Calculations on the transition state for diffusion of F into the Al/Sc-terminated Al3Sc(111) surface (the most weakly bound atom of an adsorbed layer of 4.6 F atoms/nm² (4 per cell), with the others left on the surface, between its most stable site up to 2.15 Å deep and that 2.15 to 4.3 Å deep) with rev-vdW-DF2 (remark: the saddle leads to a state with another adatom moved) yield a shortest F–Sc distance of 2.27 Å.